DFT results

crystal & case & method & remark & result \\
\hline
bare Cu(110) & surface Cu atom (bonded to 7 Cu, and to C and Co of the adsorbate; 0.1 Å above the adsorbate-free surface's top heavy atom; one of 3 alike) beside the adsorbed product of the step CoCp(CO)2 → Co(C5H5)(CO)* + CO*, coverage 0.93 per nm² & RPBE ΔSCF on r2SCAN+rVV10 geometries & its lab check passed, but had no case like this; the product may have lower forms & Cu 2p3/2 core-level binding energy relative to E$_F$ (calibrated against one experimental peak) 932.66 eV; XPS chemical shift of Cu 2p3/2 from the substrate component -0.15 eV \\
Cu$_2$O(111) (clean surface) & surface Cu atom (bonded to O; 1.1 Å below the adsorbate-free surface's top heavy atom; one of 4 alike) beside reacted SiHMe3 (split into C3H9Si (on O) and OH (with O from the slab, with no bond to the surface)), coverage 0.81 × 10¹⁴ cm⁻² & PBEsol ΔSCF on r2SCAN+rVV10 geometries & its lab check passed, but had no case like this; another termination may be more stable; the surface is metastable, as it has a lower form; includes a rearrangement of the slab; its calibration, in a metal, may not carry over; other products may be lower; less sure for a transition metal in a compound & Cu 2p3/2 binding energy (referenced to the vacuum level of the adsorbate-free surface, calibrated to one measured line) 937.58 eV \\